[DD-PBE0 on HSE06 geometries] α-GaN, Pt replacing Ga (PtGa), charge -1, spin 1, about C3v symmetry, nucleus: Ga with 4 N at 1.91 to 1.97 Å, 3.18 Å from the atom with the most spin, mean of 6 alike: C_Q(⁶⁹Ga) = -12.4 MHz, integrated spin magnetization in the atom's Voronoi volume = 0.009 electrons